DFT results

HSE06 gives AuCuSb (space group F-43m, No. 216) a lowest optical phonon at the zone centre (negative if imaginary) of 93.13 cm⁻¹.

PET-OMAD-S (machine-learned potential) predicts that C6NbTa4V (space group P-3m1, No. 164) has a lowest optical phonon at the zone centre (negative if imaginary) of 69.79 cm⁻¹.

PBEsol predicts that Ge4NbV4 (space group I4/m, No. 87) has a lowest optical phonon at the zone centre (negative if imaginary) of -96.56 cm⁻¹.

r2SCAN predicts that AlAsGa3Sb3 (space group Pm, No. 6) has a lowest optical phonon at the zone centre (negative if imaginary) of 47.50 cm⁻¹.

PBEsol gives BeZn4STe4 (space group I-4) a lowest optical phonon at the zone centre (negative if imaginary) of 66.89 cm⁻¹, a mean electronic relative permittivity of 8.237, a long-wavelength refractive index (mean over directions) of 2.870 and a birefringence (extraordinary less ordinary index) of 0.015.

PBEsol predicts that Ge2MoNi2Pd (space group P4mm, No. 99) has a lowest optical phonon at the zone centre (negative if imaginary) of 98.94 cm⁻¹.

PBEsol gives GeMn2 (space group P63/mmc, No. 194) (-1% biaxial strain in the (0001) plane) a lowest optical phonon at the zone centre (negative if imaginary) of -90.10 cm⁻¹.

r2SCAN gives ordered Al0.75Ga0.25O (space group P1, No. 1) (-2.4% uniaxial strain along [001]) a lowest optical phonon at the zone centre (negative if imaginary) of 134.1 cm⁻¹, a mean electronic relative permittivity of 3.869 and a long-wavelength refractive index (mean over directions) of 1.967.

HSE12s gives Pt2CuZn (space group Cmmm) a lowest optical phonon at the zone centre (negative if imaginary) of 46.40 cm⁻¹.

PBEsol gives BaCuBSe3 (space group C2/m) a lowest optical phonon at the zone centre (negative if imaginary) of -39.33 cm⁻¹.

r2SCAN gives ordered Cd0.6Mg0.4Te (space group R3m, No. 160) a lowest optical phonon at the zone centre (negative if imaginary) of 22.18 cm⁻¹, a mean lattice thermal conductivity at 300 K of 5.284 W/(m K), a lattice thermal conductivity across the c axis at 300 K of 6.003 W/(m K) and a mean lattice thermal conductivity at 300 K with a single isotope of each element of 5.405 W/(m K).

r2SCAN gives CdHf5 (space group P4/mmm, No. 123) (-1% uniaxial strain along [100]) a lowest optical phonon at the zone centre (negative if imaginary) of 53.27 cm⁻¹.

r2SCAN predicts that Ni7Al (space group I4/mmm) (+1.5% biaxial strain in the (100) plane, other dimensions held) has a lowest optical phonon at the zone centre (negative if imaginary) of 142.3 cm⁻¹.

MACE-MPA-0 (machine-learned potential) gives N2PdY2 (space group I4/mmm, No. 139) a lowest optical phonon at the zone centre (negative if imaginary) of 106.6 cm⁻¹.

r2SCAN predicts that MnO6Pd2Pt (space group Cmmm, No. 65) (+1.5% biaxial strain in the (001) plane) has a lowest optical phonon at the zone centre (negative if imaginary) of 112.2 cm⁻¹.

r2SCAN predicts that HgZn2CdSSe3 (space group Cm) (+1.5% biaxial strain in the (001) plane) has a lowest optical phonon at the zone centre (negative if imaginary) of 27.35 cm⁻¹.

HSE06 predicts that AlAs3Ga4N2 (space group C2, No. 5) (at 4 GPa) has a lowest optical phonon at the zone centre (negative if imaginary) of 109.0 cm⁻¹.

HSE06 gives GeLa2Pt (space group Amm2, No. 38) a lowest optical phonon at the zone centre (negative if imaginary) of 65.18 cm⁻¹.

PBEsol gives NaCuHgSiS4 (space group I-4) a lowest optical phonon at the zone centre (negative if imaginary) of 43.42 cm⁻¹.

PBEsol predicts that Ge2W (space group I4/mmm, No. 139) (+1.5% uniaxial strain along [100], other dimensions held) has a lowest optical phonon at the zone centre (negative if imaginary) of 163.5 cm⁻¹.

r2SCAN predicts that SnGe3Pb6 (space group I-4m2) has a lowest optical phonon at the zone centre (negative if imaginary) of 14.31 cm⁻¹.

PET-OMat-S (machine-learned potential) predicts that Hf2Ta3Pt (space group R-3m) has a lowest optical phonon at the zone centre (negative if imaginary) of 65.24 cm⁻¹.

HSE06 gives Gd2In (space group P63/mmc) a lowest optical phonon at the zone centre (negative if imaginary) of -72.08 cm⁻¹.

PBEsol predicts that CrPt4V (space group Pmmm, No. 47) has a lowest optical phonon at the zone centre (negative if imaginary) of 73.61 cm⁻¹.

PBEsol gives BeP (space group C2/m, No. 12) a lowest optical phonon at the zone centre (negative if imaginary) of 225.8 cm⁻¹, a mean lattice thermal conductivity at 300 K of 45.18 W/(m K) and a mean lattice thermal conductivity at 300 K with a single isotope of each element of 45.18 W/(m K).

r2SCAN gives FeSi2 (space group Fm-3m) (+1% biaxial strain in the (111) plane) a lowest optical phonon at the zone centre (negative if imaginary) of 300.3 cm⁻¹.

PBEsol predicts that InAl2BSb4 (space group P3m1) has a lowest optical phonon at the zone centre (negative if imaginary) of 29.22 cm⁻¹.

PBEsol predicts that PbV3 (space group Pm-3n, No. 223) (on the lattice of V3Pt) has a lowest optical phonon at the zone centre (negative if imaginary) of 89.69 cm⁻¹.

PBEsol gives Ga2P4SiZn (space group I-42m, No. 121) a lowest optical phonon at the zone centre (negative if imaginary) of 100.3 cm⁻¹.

HSE06 predicts that Pt2Si (space group I4/mmm) (+2% uniaxial strain along [001], other dimensions held) has a lowest optical phonon at the zone centre (negative if imaginary) of 125.8 cm⁻¹.

r2SCAN gives BiAlF6 (space group R-3) (at 4 GPa) a lowest optical phonon at the zone centre (negative if imaginary) of 110.4 cm⁻¹.

HSE06 predicts that AlGa2PSb2 (space group P3m1, No. 156) has a lowest optical phonon at the zone centre (negative if imaginary) of 47.96 cm⁻¹.